Calculated properties

Within DFT (r2SCAN), a complex of interstitial H and interstitial H in zinc-blende ZnS (F4̄3m) (charge 0, D2d symmetry, local vibrational mode: the 2nd highest of 4, mainly a rattling of the whole H2 molecule, 2-fold degenerate) is found to have a harmonic wavenumber of 765 cm-1, a harmonic wavenumber (64-site cell, one k-point) of 766 cm-1 and a harmonic wavenumber (D in place of H at both of the defect's H) of 548 cm-1. Within r2SCAN+rVV10, HfO₂ (polar orthorhombic, No. 29) doped with Mg and Nb on 6.25% and 12.5% of the cation sites respectively (no applied stress, one quasirandom Hf₂₆Nb₄Mg₂O₆₄ supercell, lowest-energy route found for polarity inversion of 32 f.u., path unconstrained) (remark: not checked against measurements) is found to have a switching barrier of 56.3 meV per formula unit. A Rh substitutional in C (Fd3̄m) (spin magnetic moments of 1 and 0 μB in charge states 0 and -1, respectively) was studied in HISS (remark: the spin is unsure; such values missed their lab check), where its vertical emission energy if radiative (electron capture at charge 0) equals 1.14 eV, its vertical photoionization energy (electron release from charge -1) equals 1.81 eV, its vertical emission energy if radiative (hole capture at charge -1) equals 4.21 eV and its vertical photoionization energy (hole release from charge 0) equals 4.88 eV. Within r2SCAN+rVV10, an isolated Pd adatom on a 1T-PtS₂ monolayer (remark: this method missed its lab check on metal adatoms) is found to have an adsorption energy from the free atom (negative if bound) of -2.712 eV. Within DFT (r2SCAN), the recoil ejection of Al from the surface of reconstructed variant of OH-bearing amorphous Al₂O₃ (Al bonded to 4 O atoms of the slab and 3.04 Å lower than the highest atom, initial velocity along the outward normal, 1.11 nm² supercell, T = 0 K) (remark: a learned potential made the glass) is found to have a mean length of its Al-O bonds to the surface (before the kick) of 1.78 Å, a Bader charge of the kicked Al (before the kick) of 2.47 e and a mean Bader charge of the O bonded to it (before the kick) of -1.62 e. isolated Ag_ad on W(110) (biaxial tension, ε = 1.5%) was studied in RPBE (remark: not checked against measurements), where its hopping diffusion barrier in the easiest direction equals 0.163 eV. Within r2SCAN on r2SCAN+rVV10 geometries, the reaction Si-O + H2S → Si-SH + H-O of one molecule with one Si-O bond in amorphous SiO2 with one OH group to six Si (modelled as Si36O75H6) (at one 1.63 Å bond picked for a low transition state, with the attacked Si bonded to 4 O, and the leaving O to 2 Si at an angle of 136° to the bond) (remark: barely checked against measurements; the glass is a bond-switching model; probably about 0.2 eV too low, to judge by coupled cluster on molecules) is found to have a transition-state energy (relative to the free gas and the empty glass) of 1.26 eV and an activation barrier (from the molecule's lowest state beside the bond) of 1.37 eV. An O atom (bonded to 1 In and 3 Zn; 2.85 Å from the defect) at an O vacancy (charge 0; the missing O was bonded to 2 In and 1 Zn; nearest metals Zn at 1.6 Å, In at 1.7 Å, In at 1.8 Å, In at 3.3 Å and Zn at 3.6 Å) in amorphous indium-zinc oxide (1:2 In:Zn) was studied in LAK on r2SCAN geometries (remark: such values missed their lab check; a learned potential made the glass), where its quadrupole coupling C_Q of ¹⁷O equals -1.22 MHz. Within PBE0-D3(BJ) on r2SCAN+rVV10 geometries, the reaction As-Se + HF → As-F + H-Se of one molecule with one As-Se bond in glassy As₂Se₃ (a single typical 2.4 Å bond between the attacked As (bound to 3 Se) and the leaving Se (bound to 2 As, bond angle 106°)) (remark: barely checked against measurements; a learned potential made the glass; probably about 0.2 eV too low, to judge by coupled cluster on molecules; the highest of 2 saddles; a higher saddle may lie on the way) is found to have a transition-state energy (relative to the free gas and the empty glass) of 1.14 eV and an activation barrier (from the molecule's lowest state beside the bond) of 1.39 eV. Within CCSD(T) with measured sublimation enthalpies and rev-vdW-DF2's formation energy of the solid, the reaction Ti(N(CH3)2)3Cp(g) + 2 SiHCl3(g) → TiSi(s) + SiCl4(g) + 4 C2H4(g) + 3 HCN(g) + 2 H2(g) + 2 HCl(g) is found to have a reaction enthalpy at 298 K of 7.71 eV. Within CCSD(T)//ωB97X-D3(BJ), the gas-phase dissociative ionization e⁻ + ScPhCl2 → ScCl2 + Ph⁺ + 2 e⁻ (remark: not checked against measurements) is found to have a thermochemical threshold energy at 0 K of 12.13 eV. Within hybrid DFT (HSE06), a complex of a C substitutional and a N substitutional in Ge (lowest-energy configuration for each charge state) is found to have a transition level above the valence band top at a hydrostatic volume change of -1.5% (0/-1) of 0.334 eV, a transition level above the valence band top at -2% biaxial strain in the (001) plane in the most favourable orientation (0/-1) of 0.226 eV, a transition level above the valence band top at -1% strain under uniaxial stress along [110] in the most favourable orientation (0/-1) of 0.266 eV and a transition level above the valence band top at +1% strain under uniaxial stress along [110] in the most favourable orientation (0/-1) of 0.298 eV. Within PBEsol on r2SCAN+rVV10 geometries, a wurtzite-phase Ga₀.₆₇Sc₀.₃₃N (0001) layer between two grounded C-terminated TaC (111) contacts (8 cation layers, ordered alloy whose minority cations form zigzag chains, rocksalt TaC pseudomorphic to the film, single ferroelectric domain, abrupt junctions) (remark: the same calculation in HSE06 missed its lab check) is found to have an electron barrier (interface that the polarization points away from) of 1.59 eV, an electron barrier (interface that the polarization points toward) of 1.88 eV, a hole barrier (interface that the polarization points away from) of 1.48 eV and a hole barrier (interface that the polarization points toward) of 1.18 eV. Within ωB97X-D3(BJ), the pre-reaction complex of the gas-phase protolysis Ta(NH₂)Cl₄ + NH₃ → Ta(NH₂)₂Cl₃ + HCl (in the singlet electronic state) is found to have an entropy at 298 K and 1 bar relative to the separated reactants of -132.5 J/(mol K) and a total Hirshfeld charge on the first reactant's atoms of -0.25 e. A complex of a Si dopant on a Hf site and a Si dopant on a Hf site in ordered Hf₀.₅Zr₀.₅O₂ (Pc) (polar orthorhombic phase, Hf and Zr in alternate (001) planes, charge -1, spin 1/2, about C1 symmetry, nucleus: Si with 4 O at 1.66 to 1.70 Å, part of the defect, 3.55 Å from the atom with the most spin) was studied in hybrid DFT (HSE06) (remark: this charge is never the stable one; the isotropic part lacks core polarization), where its principal ²⁹Si hyperfine value (smallest in size) equals -0.16 MHz, its principal ²⁹Si hyperfine value (middle in size) equals 0.48 MHz and its principal ²⁹Si hyperfine value (largest in size) equals 0.95 MHz. Within LAK on r2SCAN geometries, InAs:Hf (F-43m, N_Hf = 5.6×10²⁰ cm⁻³, 3.12% of In sites) (non-SOC calculation, ordered array of charge-neutral dopants, undoped r2SCAN+rVV10 cell parameters) (remark: not checked against measurements; dopant states pin the Fermi level, so the carrier count is an estimate) is found to have a mean energy of the minority-spin Hf d level in the conduction band (above the valence band edge) of 2.11 eV, a bottom of the minority-spin Hf d level in the conduction band (above the valence band edge) of 1.92 eV, a top of the minority-spin Hf d level in the conduction band (above the valence band edge) of 2.57 eV, a filling of the minority-spin Hf d level in the conduction band of 0.0 % and a share on Hf of the minority-spin Hf d level in the conduction band of 42 %. Within DD-PBE0 on HSE06 geometries, interstitial Pt in GaN (charge +3, spin 1/2, about C1 symmetry, nucleus: Ga with 4 N at 1.82 to 2.09 Å and 1 Pt at 2.40 Å, 2.4 Å from the atom with the most spin) (remark: this charge is never the stable one; the isotropic part lacks core polarization) is found to have an isotropic ⁶⁹Ga hyperfine coupling a of -27.2 MHz and an axial ⁶⁹Ga hyperfine coupling b (A∥ = a + 2b) of 1.34 MHz. HF₂⁻-mediated Si–N bond breaking in the Si(NH₂)₂(OH)-NHSiH₃ cluster model of silicon nitride in water (extra explicit waters: 6, etchant: 1 M, mechanism: associative) was studied in PBE0-D3(BJ)/SMD//B3LYP-D4 (remark: this method missed its lab check), where its Gibbs energy of the product complex relative to the separated reactants (25 °C) equals -55.4 kJ/mol. the gas-phase dissociation AlMe3(PMe3) → AlMe2(PMe3) + CH3 was studied in CCSD(T)//ωB97X-D3(BJ) (remark: not checked against measurements), where its bond dissociation energy at 0 K equals 3.55 eV. Within r2SCAN+rVV10, the reaction Si-Si + NH3 → Si-NH2 + H-Si of one molecule with one Si-Si bond in amorphous SiOₓ with x = 1.75 (modelled as Si40O70) (at one 2.37 Å bond picked for a low transition state, with the attacked Si bonded to 3 O and 1 Si, and the leaving Si to 3 O and 1 Si at angles of 107°, 110° and 112° to the bond, with the molecule beside it, before it reacts) (remark: the glass is a bond-switching model) is found to have a Bader charge of the attacked Si of 2.50 e, a Bader charge of the leaving Si of 2.38 e, a Bader charge of the molecule's N of -1.25 e and a Bader charge of the transferred H of 0.43 e. GeH₄ adsorbed on the clean m-HfO₂(001) surface (coverage 0.95 per nm², reacted: split into GeH3 (on O) and H (on Hf), 1 Ge-H bond opened) was studied in RPBE-D3//r2SCAN+rVV10 (remark: not checked against measurements; the surface is metastable, as it has a lower form; other products may be lower), where its reactive adsorption energy from the gas (negative if exothermic) equals -0.65 eV. A complex of a C antisite on the Si site and a F dopant on a C site in 4H-SiC (P6₃mc) (4H polytype, charge 0, spin 1/2, on the hexagonal site of Si and the quasi-cubic site of C, about Cs symmetry, nucleus: C with 1 C at 1.57 Å and 3 Si at 1.91 to 2.00 Å, 1.57 Å from the atom with the most spin) was studied in r2SCAN on HSE06 geometries (remark: in a test radical the isotropic part was over 25% off the all-electron value), where its isotropic ¹³C hyperfine coupling a equals -22.7 MHz and its axial ¹³C hyperfine coupling b (A∥ = a + 2b) equals 0.51 MHz. the reaction AlH(CH3)2* → AlH(CH3)* + CH3* on Al-terminated RuAl(100) precovered with 2.5 acac per nm² (1.61 nm² cell, acac: acetylacetonate) was studied in RPBE//rev-vdW-DF2 (remark: the layer rearranges into a higher form than its reference, and a lower one may exist; the clean surface's cell may differ in width), where its energy of the transition state less that on the clean surface, both relative to the gas equals 1.19 eV. Within binary-encounter-Bethe (BEB) theory on G0W0 levels//ωB97X-D3(BJ), gaseous SnH2Cl (name: chlorodihydridotin) (remark: not checked against measurements) is found to have a total electron-impact ionization cross section at 10 eV of 0.142 Å², a total electron-impact ionization cross section at 12 eV of 0.518 Å², a total electron-impact ionization cross section at 15 eV of 2.00 Å², a total electron-impact ionization cross section at 20 eV of 4.33 Å², a total electron-impact ionization cross section at 30 eV of 7.08 Å² and a total electron-impact ionization cross section at 50 eV of 8.71 Å².